Calculated properties

ClSbTa (P3m1), at 8 GPa by PBE+D3(BJ) → density of states within about 0.2 eV of the Fermi energy 0.425 states/eV per atom, avg. Fermi velocity vF 5.580 10⁵ m/s
Nb2GaC MAX phase (P63/mmc) by PBE → density of states within about 0.2 eV of the Fermi energy 0.436 states/eV per atom
simple cubic Sb by LDA → density of states within about 0.2 eV of the Fermi energy 0.491 states/eV per atom, avg. Fermi velocity vF 15.79 10⁵ m/s
Cu2GeTe3 (Imm2), +2% biaxial strain in the (100) plane, other dimensions held by PBEsol → density of states within about 0.2 eV of the Fermi energy 0.199 states/eV per atom, E_strained − E_unstrained 7.710 meV per atom, average in-plane stress (tensile positive) 2.344 GPa
F4MgPd (Cmmm), -1% biaxial strain in the (010) plane by PW91 → density of states within about 0.2 eV of the Fermi energy 0.828 states/eV per atom, E_strained − E_unstrained 1.626 meV per atom, average in-plane stress (tensile positive) -2.160 GPa
TaMoTe4, sheet, +2% biaxial strain in its plane by r2SCAN+rVV10 → density of states within about 0.2 eV of the Fermi energy 0.663 states/eV per atom
AuBiSeTe (R3m) by PW91 (remark: doubtful) → density of states within about 0.2 eV of the Fermi energy 0.033 states/eV per atom
CdCu2O4Sn (P4mm) by PBE → density of states within about 0.2 eV of the Fermi energy 0.313 states/eV per atom, degree of spin polarisation around EF -7.01 %
Pd2Pt (P-3m1) by r2SCAN → density of states within about 0.2 eV of the Fermi energy 1.912 states/eV per atom, avg. Fermi velocity vF 3.037 10⁵ m/s
LaLi (Pm-3m) by vdW-DF-C09 → density of states within about 0.2 eV of the Fermi energy 1.525 states/eV per atom, avg. Fermi velocity vF 3.746 10⁵ m/s
Sr2TiNbO6 (I4/m), +1% uniaxial strain along [100] by r2SCAN → density of states within about 0.2 eV of the Fermi energy 0.219 states/eV per atom, E_strained − E_unstrained 0.854 meV per atom, uniaxial stress σ (positive in tension) 2.389 GPa
CN4Nb5 (R-3m), at 3 GPa by LDA → density of states within about 0.2 eV of the Fermi energy 0.422 states/eV per atom
CoAg3 (R-3m) by PBE → density of states within about 0.2 eV of the Fermi energy 0.752 states/eV per atom, avg. Fermi velocity vF 4.169 10⁵ m/s, degree of spin polarisation around EF -62.86 %, maximum local spin moment 1.918 Bohr magnetons
AsPd5Tl (P4/mmm), -1% uniaxial strain along [100] by r2SCAN → density of states within about 0.2 eV of the Fermi energy 0.154 states/eV per atom, E_strained − E_unstrained 0.472 meV per atom, uniaxial stress σ (positive in tension) -0.890 GPa
Ge2Ni3RuSi2 (Pm) by optB88-vdW → density of states within about 0.2 eV of the Fermi energy 0.248 states/eV per atom
NbS4Sn, freestanding sheet, +1.5% uniaxial strain in its plane, at right angles to a shortest lattice vector by PBE → density of states within about 0.2 eV of the Fermi energy 0.450 states/eV per atom
rock-salt NTi, +1.8% shear strain between [110] and [001] by PBE → density of states within about 0.2 eV of the Fermi energy 0.426 states/eV per atom, avg. Fermi velocity vF 6.962 10⁵ m/s, E_strained − E_unstrained 1.491 meV per atom, tangential stress 2.819 GPa
IrScSi3 (I4mm) by PBEsol → density of states within about 0.2 eV of the Fermi energy 0.314 states/eV per atom, G_VRH 41.68 GPa, Young's modulus (Voigt–Reuss–Hill average) 113.7 GPa, elastic modulus C11 178.0 GPa, elastic modulus C12 101.8 GPa, elastic modulus C13 114.4 GPa
ordered Pt2Ge0.5Si0.5 (P-6m2), at 6 GPa by r2SCAN → density of states within about 0.2 eV of the Fermi energy 0.438 states/eV per atom
LiCu2 (P6/mmm) by PBE+SOC → density of states within about 0.2 eV of the Fermi energy 0.279 states/eV per atom, avg. Fermi velocity vF 9.873 10⁵ m/s
Al2As2BiGa (P3m1) by PBEsol → density of states within about 0.2 eV of the Fermi energy 0.048 states/eV per atom, G_VRH 30.14 GPa, Young's modulus (Voigt–Reuss–Hill average) 77.06 GPa, elastic modulus C11 101.8 GPa, elastic modulus C12 39.33 GPa, elastic modulus C13 30.42 GPa
CGeSnZr (R3m) by rVV10 → density of states within about 0.2 eV of the Fermi energy 0.390 states/eV per atom, avg. Fermi velocity vF 6.698 10⁵ m/s
TaN (P63/mmc), -1.5% biaxial strain in the (0001) plane by r2SCAN → density of states within about 0.2 eV of the Fermi energy 0.210 states/eV per atom, avg. Fermi velocity vF 5.433 10⁵ m/s, E_strained − E_unstrained 12.52 meV per atom, average in-plane stress (tensile positive) -12.55 GPa
B1 SY, at 3 GPa by PBEsol → density of states within about 0.2 eV of the Fermi energy 0.423 states/eV per atom, avg. Fermi velocity vF 9.277 10⁵ m/s, melting temperature 2934 K [observed: SY (Fm-3m) at ambient pressure: melting point 2040 °C]